At the PET-OMat-S (machine-learned potential) level, SnSi5Ge6 [Pm] shows an elastic-constant Debye temperature T_D of 384.5 K.
At the PBE level, InAl3O6 [R3] shows an elastic-constant Debye temperature T_D of 724.1 K.